the aqueous equilibrium [In(H2O)6]³⁺ + CH4N2S ⇌ [In(CH4N2S)(H2O)5]³⁺ + H2O, ligand, in any protonation state: thiourea by PBE0-D3(BJ)/SMD//B3LYP-D4 with no outer waters (remark: the same calculation in ωB97M-V/SMD missed its lab check; the method's mean absolute error on like measurements is 8.8 log units) => decadic logarithm of the complexation constant at 25 °C 3.4
aqueous ligand substitution [In(H2O)6]³⁺ + C4H13N3 → [In(C4H13N3)(H2O)3]³⁺ + 3 H2O, ligand, in any protonation state: diethylenetriamine by ωB97M-V/SMD//B3LYP-D4 with 12 explicit outer waters (remark: this method missed its lab check; the method's mean absolute error on like measurements is 1.8 log units) => decadic logarithm of the complexation constant at 25 °C 15.3, standard Gibbs free energy change for the reaction at 25 °C -87.4 kJ mol⁻¹
the aqueous equilibrium [In(H2O)6]³⁺ + C5H7NO4²⁻ ⇌ [In(C5H7NO4)(H2O)3]⁺ + 3 H2O, ligand, in any protonation state: L-glutamate by PBE0-D3(BJ)/SMD//B3LYP-D4 with 12 explicit outer waters (remark: the same calculation in ωB97M-V/SMD missed its lab check; the method's mean absolute error on like measurements is 2.2 log units) => decadic logarithm of the complexation constant at 25 °C 15.4
[Cu(H2O)4]^+ + C3H5NO2S^2- = [Cu(C3H5NO2S)(H2O)]^- + 3 H2O (aqueous), ligand, in any protonation state: L-cysteinate by ωB97M-V/SMD//B3LYP-D4 with no outer waters (remark: this method missed its lab check; the method's mean absolute error on like measurements is 8.1 log units) => decadic logarithm of the complexation constant at 25 °C 23.4, standard Gibbs free energy change for the reaction at 25 °C -133.4 kJ mol⁻¹
the aqueous equilibrium [Fe(NO3)2(H2O)4]⁺ + NO3⁻ ⇌ [Fe(NO3)3(H2O)2] + 2 H2O, ligand, in any protonation state: nitrate by ωB97M-V/SMD//B3LYP-D4 with no outer waters (remark: this method missed its lab check; the method's mean absolute error on like measurements is 8.1 log units) => decadic logarithm of the complexation constant at 25 °C 5.6, standard Gibbs free energy change for the reaction at 25 °C -32.1 kJ mol⁻¹
complex formation equilibrium C3H3NS + [Ni(H2O)6]²⁺ ⇌ [Ni(C3H3NS)(H2O)5]²⁺ + H2O in aqueous medium, ligand, in any protonation state: thiazole by r2SCAN-D4/SMD//B3LYP-D4 with no outer waters (remark: the same calculation in ωB97M-V/SMD missed its lab check; the method's mean absolute error on like measurements is 8.8 log units) => decadic logarithm of the complexation constant at 25 °C 2.6
[Ru(C3H2O4)(H2O)4]^+ + C3H2O4^2- = [Ru(C3H2O4)2(H2O)2]^- + 2 H2O (aqueous), ligand, in any protonation state: malonate by ωB97M-V/C-PCM//B3LYP-D4 with no outer waters (remark: the same calculation in ωB97M-V/SMD missed its lab check) => decadic logarithm of the complexation constant at 25 °C 31.4
aqueous complex-formation reaction Ag(H2O)5⁺ + C2H4NO2⁻ = Ag(C2H4NO2)(H2O)3⁰ + 2 H2O, ligand, in any protonation state: glycinate by DLPNO-CCSD(T)/CBS//B3LYP-D4 plus ωB97M-V/SMD solvation with no outer waters (remark: the same calculation in ωB97M-V/SMD missed its lab check; the method's mean absolute error on like measurements is 9.5 log units; a structure keeps a stray imaginary mode) => decadic logarithm of the complexation constant at 25 °C 8.4
formation of [CeCl2(H2O)6]²⁺ from [CeCl(H2O)7]³⁺ and Cl⁻ in aqueous solution with release of H2O by LC-ωPBE-D3(BJ)/SMD//B3LYP-D4 with no outer waters (remark: the same calculation in ωB97M-V/SMD missed its lab check; the method's mean absolute error on like measurements is 8.8 log units) => decadic logarithm of the complexation constant at 25 °C 10.8
[In(H2O)6]³⁺ + C3H10N2 ⇌ [In(C3H11N2)(OH)(H2O)4]³⁺ + H2O in water, ligand, in any protonation state: 1,3-diaminopropane by ωB97M-V/SMD//B3LYP-D4 with 12 explicit outer waters plus a DLPNO-CCSD(T) correction found without them (remark: the same calculation in ωB97M-V/SMD missed its lab check; the method's mean absolute error on like measurements is 2.3 log units) => decadic logarithm of the complexation constant at 25 °C 12.8
the aqueous equilibrium [Ag(CN)2]⁻ + CN⁻ ⇌ [Ag(CN)3]²⁻, ligand, in any protonation state: cyanide by ωB97M-V/C-PCM//B3LYP-D4 with no outer waters (remark: the same calculation in ωB97M-V/SMD missed its lab check) => decadic logarithm of the complexation constant at 25 °C 0.7
complexation equilibrium [Ni(H2O)6]²⁺ + H3SiO4⁻ ⇌ [Ni(H3SiO4)(H2O)5]⁺ + H2O in water, ligand, in any protonation state: silicate by PBE0-D3(BJ)/SMD//B3LYP-D4 with 12 explicit outer waters (remark: the same calculation in ωB97M-V/SMD missed its lab check; the method's mean absolute error on like measurements is 2.2 log units) => decadic logarithm of the complexation constant at 25 °C 4.0
[Cu(H2O)4]⁺(aq) + C2F3O2⁻(aq) ⇌ [Cu(C2F3O2)(H2O)3](aq) + H2O, ligand, in any protonation state: trifluoroacetate by LC-ωPBE-D3(BJ)/SMD//B3LYP-D4 with no outer waters (remark: the same calculation in ωB97M-V/SMD missed its lab check; the method's mean absolute error on like measurements is 8.8 log units) => decadic logarithm of the complexation constant at 25 °C 1.0
ligand-exchange equilibrium [Ru(H2O)6]³⁺ + C6H4NO2⁻ ⇄ [Ru(C6H4NO2)(H2O)4]²⁺ + 2 H2O in aqueous medium, ligand, in any protonation state: picolinate by ωB97M-V/SMD//B3LYP-D4 with 12 explicit outer waters (remark: this method missed its lab check; the method's mean absolute error on like measurements is 1.8 log units) => decadic logarithm of the complexation constant at 25 °C 14.3, standard Gibbs free energy change for the reaction at 25 °C -81.6 kJ mol⁻¹
aqueous-phase substitution reaction [Cu(H2O)4]⁺ + NH2OH → [Cu(NH2OH)(H2O)3]⁺ + H2O, ligand, in any protonation state: hydroxylamine by ωB97M-V/SMD//B3LYP-D4 with no outer waters (remark: this method missed its lab check; the method's mean absolute error on like measurements is 8.1 log units) => decadic logarithm of the complexation constant at 25 °C 4.6, standard Gibbs free energy change for the reaction at 25 °C -26.1 kJ mol⁻¹
aqueous complexation reaction [Ga(H2O)6]³⁺ + CO3²⁻ = [Ga(HCO3)(OH)(H2O)4]⁺ + H2O, ligand, in any protonation state: carbonate by PBE0-D3(BJ)/SMD//B3LYP-D4 with no outer waters (remark: the same calculation in ωB97M-V/SMD missed its lab check; the method's mean absolute error on like measurements is 8.8 log units) => decadic logarithm of the complexation constant at 25 °C 31.0